Simulation summary

1. GaInPAs (P2), Pb replacing In (Pb_In) (site 1 of 2), 1-in-6 replacement: PET-OMat-S+D3(BJ) (machine-learned potential) substitutional energy 1.2 eV
2. Pd7MgAs2Te2 (I4/mmm), Ge replacing As (Ge_As), 1-in-4 replacement: PBEsol substitutional energy 0.2 eV
3. Co2Nb (Fd-3m), Au replacing Nb (Au_Nb), 1-in-8 replacement: HSE06 (remark: doubtful: it includes the strain energy of another functional's geometry) substitutional energy -10.6 eV
4. GaSiTe4 (I-4), Ge substituting for Ga, 1 in 8: HSE06 (remark: doubtful: the cells may differ in a second way, such as a distortion that only some of them made, so their differences needn't come from the stated change) substitutional energy 0.2 eV
5. Cd4NaAs3 (R-3m), Bi replacing Cd (Bi_Cd) (4-fold site), 1-in-16 replacement: HSE06 substitutional energy 1.5 eV
6. TiZr2HfO8 (C2/m), N replacing O (N_O) (next to 1 Hf and 2 Zr), 1-in-24 replacement: HSE06 (remark: doubtful: it includes the strain energy of another functional's geometry) substitutional energy 5.7 eV
7. 4H(b)-TaSe2, Pd replacing Ta (Pd_Ta) (site 2 of 2), 1-in-12 replacement: r2SCAN (remark: doubtful: it includes the strain energy of another functional's geometry) substitutional energy 2.7 eV
8. BiIn2Pd8 (Cmmm), Sn replacing In (Sn_In), 1-in-6 replacement: optB86b-vdW (remark: doubtful: it includes the strain energy of another functional's geometry) substitutional energy -0.4 eV